Q: What does B2GP-PLYP-D3(BJ)//ωB97X-D3(BJ) give for dissociative electron ionisation of isolated RhF(CO)<sub>3</sub> (products: RhF(CO)<sub>2</sub>, CO⁺, 2 e⁻) (remark: not checked against measurements)?
A: The thermochemical onset at 0 K is 15.33 eV.

Q: What does r2SCAN with HSE06 band edges + a hydrogenic model with r2SCAN's band mass give for a K interstitial defect (K<sub>i</sub>) in zinc-blende GeSi (at the chemical-potential limit giving the lowest formation energy, Δμ(K) = -0.58 eV (elemental reference)) (remark: a lower state may be missing; not checked against measurements)?
A: The formation energy in the 0 charge state with the Fermi level at the valence band maximum is 4.94 eV.

Q: What does r2SCAN+rVV10//rev-vdW-DF2 give for Me-amd adsorbed on Si-terminated MnP-type RhSi(011) (axes b < a < c) (Me-amd: N,N'-dimethylacetamidinate) (remark: the same calculation in rev-vdW-DF2 missed its lab check)?
A: The reaction energy to form it from the gases CH<sub>4</sub>, NH<sub>3</sub> and H<sub>2</sub> is 3.03 eV.

Q: What does PBEsol ΔSCF on r2SCAN+rVV10 geometries give for a Mg atom (in HMgO; bonded to O, and to 3 O of the surface) of the adsorbed product of the step O-Mg(C5H5)* + H2O → O-Mg(OH)* + CpH (earlier: MgCp2 binds at O-H and loses Cp as CpH) on OH-terminated MgO(111) with a bridging OH density of 13.1 nm⁻² (1.09 nm⁻² coverage) (remark: not checked against measurements; the product may have lower forms)?
A: The core-level Mg 2p3/2 binding-energy shift (relative to Mg bonded to 10 C in gaseous MgCp2) is -4.26 eV.